Calculated properties

Formula	Space group	System	Method	Remark	Result	measured
Cu<sub>2</sub>SnP<sub>2</sub>	P-3m1, no. 164	(11-20) surface, 3.8 Å slab	optPBE-vdW	-	vacuum work function 4.49 eV	-
Fe5Pt3	Cmmm	-	r2SCAN meta-GGA	-	a-axis lattice constant 7.379 Å; lattice constant b 7.626 Å; cell length c 3.858 Å	-
In2Al6P5As3	P3m1	neutral In vacancy (next to 4 P), 64-atom cell, from the pure elements	MACE-MPA-0 (machine-learned potential)	-	E<sub>form</sub> 2.92 eV	-
NbCoAs	Pnma, no. 62	neutral niobium vacancy (VNb), supercell of 24 atoms	DFT (PBEsol)	-	density of states within about 0.4 eV of the Fermi energy 0.671 states/eV per atom	-
Mg<sub>2</sub>RhAl<sub>4</sub>Ge<sub>2</sub>	C2/m, no. 12	neutral germanium vacancy (VGe), relative to the pure elements, supercell of 36 atoms	optB86b-vdW	doubtful: it includes the strain energy of another functional's geometry	E<sub>form</sub> 1.58 eV	-
MgSc<sub>2</sub>Ge<sub>2</sub>	P4/mbm, no. 127	neutral germanium vacancy (VGe), supercell of 30 atoms	HSE06 hybrid DFT	-	density of states within about 0.4 eV of the Fermi energy 0.302 states/eV per atom	-
Na<sub>2</sub>MgSnSe<sub>4</sub>	I-4, no. 82	(100) surface, 10.3 Å slab	HSE06 hybrid DFT	-	CBM depth below vacuum 3.82 eV	-
AuSn	Pnma, no. 62	(001) surface, 5.6 Å slab	HSE06 hybrid DFT	-	density of states within about 0.4 eV of the Fermi energy 0.436 states/eV per atom	-
Ta<sub>3</sub>W<sub>4</sub>	I4/mmm, no. 139	-	DFT (PBEsol)	-	calculated energy gap 0.00 eV	-
Al6N2P3As	Cm	neutral Li interstitial, 36-atom cell	r2SCAN meta-GGA	-	largest displacement of a host atom 0.201 Å	-
SrCa<sub>3</sub>Cu<sub>4</sub>	P3m1, no. 156	palladium substitutional on copper (PdCu) (site 2 of 4), 1/16 substitution	r2SCAN meta-GGA	-	ΔE<sub>sub</sub> -1.08 eV	-
Sn<sub>7</sub>Ge<sub>6</sub>Si<sub>3</sub>	P3m1, no. 156	-	r2SCAN meta-GGA	-	density of states within about 0.4 eV of the Fermi energy 0.127 states/eV per atom	-
LaCu<sub>4</sub>P<sub>3</sub>	P4/mmm, no. 123	oxygen substitutional on phosphorus (OP) (4-fold site), 1/12 substitution	r2SCAN+D4	-	ΔE<sub>sub</sub> -0.56 eV	-
Y<sub>4</sub>Os<sub>2</sub>Ni<sub>2</sub>SiGe<sub>7</sub>	Cm, no. 8	-	PET-OMat-S (machine-learned potential)	-	E<sub>f</sub> -0.59 eV per atom	-
Zr<sub>2</sub>TeSe	Amm2, no. 38	-	DFT (PBEsol)	-	density of states within about 0.4 eV of the Fermi energy 0.419 states/eV per atom; Hill shear modulus 70.04 GPa; VRH Young's modulus 174.7 GPa; ω<sub>max</sub>(Γ) of the simulation cell 229.7 cm^-1; mixing enthalpy with respect to P63/mmc ZrTe and P63/mmc ZrSe 39.99 meV per atom; VRH Poisson's ratio 0.247	-
Mg<sub>4</sub>In<sub>2</sub>N	I4<sub>1</sub>/amd, no. 141	neutral indium vacancy (VIn), supercell of 28 atoms	HSE06 hybrid DFT	-	density of states within about 0.4 eV of the Fermi energy 0.195 states/eV per atom	-
Ti<sub>2</sub>FeIr	Fm-3m, no. 225	(110) surface, 6.4 Å slab	DFT (PBEsol)	-	vacuum work function 4.56 eV	-
ScZnRhO4	Imma	neutral Zn vacancy, 28-atom cell, from the pure elements	PET-OMat-S+D3(BJ) (machine-learned potential)	-	E<sub>form</sub> 3.76 eV	-
CaPdCuGa<sub>2</sub>	I-4m2, no. 119	-	r2SCAN-L	-	density of states within about 0.2 eV of the Fermi energy 0.448 states/eV per atom	-
hexagonal perovskite Ba<sub>5</sub>Ta<sub>4</sub>O<sub>15</sub>	-	-	BLYP	-	calculated largest eigenvalue gap in the neighborhood of the Fermi level 3.169 eV; calculated energy gap between occupied and unoccupied states 3.169 eV	band gap = 3.9 eV (layered perovskite type, powder)
Au<sub>2</sub>Zn<sub>3</sub>Sn<sub>2</sub>	P6<sub>3</sub>/mmc, no. 194	indium substitutional on tin (InSn), 1/12 substitution	HSE06 hybrid DFT	-	ΔE<sub>sub</sub> -0.41 eV	-
CsPO<sub>2</sub>H<sub>2</sub>	Pnma, no. 62	antimony substitutional on phosphorus (SbP), 1/8 substitution	DD-r2SCANH	-	calculated largest eigenvalue gap in the neighborhood of the Fermi level 8.861 eV; calculated energy gap between occupied and unoccupied states 8.861 eV	-
ScInS<sub>2</sub>	P6<sub>3</sub>/mmc, no. 194	(11-20) surface, 7.3 Å slab	HSEsol	doubtful: it includes the strain energy of another functional's geometry	surface energy σ 0.65 J m⁻²	-
LaInO	P4/nmm	(100) surface, 8.1 Å film	r2SCAN+D4	-	surface energy σ 0.78 J m⁻²	-